Computed values

With DFT (PBE), we obtain for Al4HfN8Zr3 (P-3m1, no. 164) a density of 6.601 g/cm³, a mean distance to the nearest neighbour of 2.138 Å, a lattice constant a of 6.025 Å, a lattice constant c of 5.379 Å, a mean distance from Zr to its 6 nearest neighbours of 2.316 Å and a mean distance from Hf to its 6 nearest neighbours of 2.285 Å.
Calculations on a (010)-oriented surface of ordered Hf0.5Ti0.5Si (P21/m, no. 11) (5.6-Å-thick slab) with DFT (PBE) yield a surface energy of 1.82 J/m².
With r2SCAN meta-GGA, we obtain for V_Fe[0] in CoFe (P21/m, no. 11) (supercell of 32 atoms) a mean outward shift of the defect site's first shell of neighbours of -0.052 Å and a largest shift of a host atom of 0.106 Å.
With GFN1-xTB (tight binding), we obtain for Sn (tin) (Cmcm, no. 63) a highest zone-centre vibration of the computed cell of 226.0 cm⁻¹.